{"compound": "RuIr2Co", "space_group": "Cm", "method": "PET-OMat-S (machine-learned potential)", "lowest zone-center optical phonon frequency (negative if imaginary) [cm-1]": 100.9}
{"compound": "gallium vanadate", "space_group": "Cmcm", "method": "r²SCAN+rVV10", "volume [Å^3/atom]": 11.3}
{"compound": "HfTi2SnS8", "space_group": "P2/m", "method": "PBEsol0", "calculated widest DOS gap near the Fermi level E_F [eV]": 1.165, "calculated energy gap between occupied and unoccupied states [eV]": 1.165}
{"compound": "SrCaMgAsSb", "space_group": "Cmc21", "system": "(100) face, 4.5-Å-thick slab", "method": "DFT-PBEsol", "ionisation energy [eV]": 3.45}
{"compound": "Pd13B2", "space_group": "P-1", "method": "DFT-HSE06", "average DOS within approximately ±0.4 eV of the Fermi level [states/eV per atom]": 0.581}
{"compound": "CoPt2Cu4", "space_group": "Immm", "system": "(010) surface, 9.0 Å film", "method": "DFT-PBEsol", "magnetic moment [Bohr magnetons per atom]": 0.31}
{"compound": "tetragonal Pt3Al", "space_group": "P4/mbm", "system": "zinc-for-platinum substitution (site 2 of 3), 1 of 24 replaced", "method": "MACE-MPA-0 (machine-learned potential)", "ΔE_sub [eV]": -0.22}
{"compound": "Pd2NiGe4", "space_group": "R-3m", "system": "(10-11) face, 9.9-Å-thick slab", "method": "DFT-HSE06", "average DOS within approximately ±0.2 eV of the Fermi level [states/eV per atom]": 0.328}
{"compound": "Sc4Si2N", "space_group": "I4/mmm", "method": "DFT-r2SCAN", "volume [Å^3/atom]": 18.1}
{"compound": "InGa6AlN8", "space_group": "F-43m", "system": "neutral gallium-site vacancy, 32-atom supercell, referenced to the pure elements", "method": "DFT-HSE06", "remark": "doubtful: it includes the strain energy of another functional's geometry", "E_f [eV]": 7.88}
{"compound": "Ca2AsI", "space_group": "R-3m", "system": "(11-20) face, 10.8-Å-thick slab", "method": "HISS+SOC", "calculated lowest direct band-gap energy E_dir [eV]": 1.940}
{"compound": "SrHI", "system": "S substituting for I in a sheet, 1 in 8", "method": "DFT-HSE06", "calculated widest DOS gap near the Fermi level E_F [eV]": 3.261, "calculated energy gap between occupied and unoccupied states [eV]": 1.625, "total spin magnetic moment of the cell [Bohr magnetons]": 1}
{"compound": "cubic thallium manganese chloride", "system": "indium-for-manganese substitution, 1 of 6 replaced", "method": "PBEsol+DMFT", "max. long-lived d moment (PM state) [Bohr magnetons]": 4.850, "maximum short-time (τ = 0) d-shell moment [Bohr magnetons]": 4.865}
{"compound": "NaCl-type gallium nitride", "system": "tungsten-for-gallium substitution, 1 of 16 replaced", "method": "DFT (LDA)", "remark": "doubtful: it includes the strain energy of another functional's geometry", "ΔE_sub [eV]": 2.08}
{"compound": "Zr2TiAl3", "space_group": "P63/mmc", "system": "(10-10) face, 9.3-Å-thick slab", "method": "DFT-r2SCAN", "average DOS within approximately ±0.2 eV of the Fermi level [states/eV per atom]": 0.966}
{"compound": "HfAg4Zn5", "space_group": "P4/mmm", "system": "(110) surface, 4.3 Å film", "method": "DFT-r2SCAN", "specific surface energy [J m-2]": 1.07}